Within DFT-PBE, Nb3Rh3Co2 [Pbam] is found to have a largest spin moment on one atom of 0.310 μB.

Within PBE+U, Ca2CoSn2O7 [P-421m] is found to have a largest spin moment on one atom of 2.670 μB.